Calculated properties

SiH4 on acac-precovered Mo(110) (1.7 acac/nm²), 1.75 nm² cell, acac: acetylacetonate / r2SCAN+rVV10//rev-vdW-DF2 (remark: the same calculation in rev-vdW-DF2 missed its lab check on clean surfaces; the layer rearranges into a higher form than its reference, and a lower one may exist; an adsorbed state may be short-lived; it may split as it lands; the search may have missed a lower arrangement of the layer; the clean surface's cell may differ in width) / adsorption energy penalty vs. the clean surface (positive = weaker binding) 0.13 eV
NH2 adsorbed on the (10-15) surface of ruthenium precovered with 0.6 p-cymene per nm², 1.69 nm² cell, cymene: p-cymene / optB88-vdW//rev-vdW-DF2 (remark: the same calculation in rev-vdW-DF2 missed its lab check on clean surfaces; the search may have missed a lower arrangement of the layer; the clean surface's cell may differ in width) / adsorption energy penalty vs. the clean surface (positive = weaker binding) 0.04 eV